formula; symmetry; case; method; remark; result
In₃ScY₂Te₆; C2/m; hole transport; HSE06 + SOC; -; "S (900 K, doping 1e+18 cm⁻³) 20 μV K⁻¹; S (900 K, doping 1e+19 cm⁻³) 33 μV K⁻¹; S (900 K, doping 1e+20 cm⁻³) 67 μV K⁻¹"
In2SeS; P3m1; holes; r2SCAN + SOC; The undoped crystal's own electrons and holes change the coefficient by 10 μV/K or more up to 10¹⁸ per cm³ at 900 K, and the second set's often at heavier doping and lower temperature too. Those values hang on the gap, and on giving electrons and holes the same relaxation time. r2SCAN usually makes a gap too narrow. HSE06 gives these bands a gap of 1.04 eV; "S (900 K, doping 1e+18 cm⁻³) 323 μV K⁻¹; S (900 K, doping 1e+19 cm⁻³) 444 μV K⁻¹; S (900 K, doping 1e+20 cm⁻³) 256 μV K⁻¹; S (900 K, doping 1e+21 cm⁻³) 93 μV K⁻¹"
NbBiO₄; C2/c; electron carriers; r2SCAN + SOC; -; "S (900 K, doping 1e+18 cm⁻³) -796 μV K⁻¹; S (900 K, doping 1e+19 cm⁻³) -598 μV K⁻¹; S (900 K, doping 1e+20 cm⁻³) -400 μV K⁻¹; S (900 K, doping 1e+21 cm⁻³) -210 μV K⁻¹"
TbCs₃F₆; Fm3̄m; hole transport; HSE06; -; "S (900 K, doping 1e+18 cm⁻³) 870 μV K⁻¹; S (900 K, doping 1e+19 cm⁻³) 672 μV K⁻¹; S (900 K, doping 1e+20 cm⁻³) 473 μV K⁻¹; S (900 K, doping 1e+21 cm⁻³) 272 μV K⁻¹"